DFT results

Mg<sub>3</sub>Cu<sub>2</sub>Sn [P4/mmm] by hybrid DFT (HSE06) => B<sub>0</sub> 56 GPa
Ba<sub>2</sub>Zn<sub>2</sub>OSe<sub>2</sub>F<sub>2</sub> [I4/mmm] by DFT (LDA) => calculated E<sub>g</sub>^dir 1.640 eV
SnSe [P2<sub>1</sub>/m] by TASK => calculated E<sub>g</sub> 1.15 eV; vs experiment: SnSe (Pnma): band gap = 0.9 eV (approximate)
Ag<sub>2</sub>Al<sub>2</sub>TeSe<sub>3</sub> [Pm] by MS1 => ΔH<sub>mix</sub> relative to AgAlTe<sub>2</sub> (Pmn21) and AgAlSe<sub>2</sub> (Pmn21) 12.35 meV per atom